Calculated properties

r2SCAN predicts that a single O2 molecule in an interstitial position in low-density (4.75 g/cm³) amorphous InGaZnO4 (charge -2, as a peroxide ion, with O bonded to In at 2.11 Å, and O bonded to Zn at 1.89 Å, Ga at 2.09 Å) (remark: a learned potential made the glass; in a larger cell the conduction band may take its electrons) has an interatomic distance in the O–O bond of 1.479 Å, a highest harmonic wavenumber of the defect with the host atoms frozen of 875 1/cm and a ⟨q_Bader⟩ of those O atoms of -0.66 e.